B3LYP-D4/C-PCM with no outer waters gives aqueous [Ge(C6H4O2)(H2O)] (trigonal pyramidal, singlet, ligand bound by 2 phenolic O; ligand, in any protonation state: catecholate) a O-H bond length of the most positive H of 0.973 Å, a zero-point energy of 292.9 kJ/mol and a coordination number of Ge of 3.
B3LYP-D4/C-PCM with no outer waters gives [RhCl3(H2O)3] in aqueous solution (octahedral, spin multiplicity 1) a O-H bond length of the most positive H of 0.975 Å, a zero-point energy of 212.0 kJ/mol and a coordination number of Rh of 6.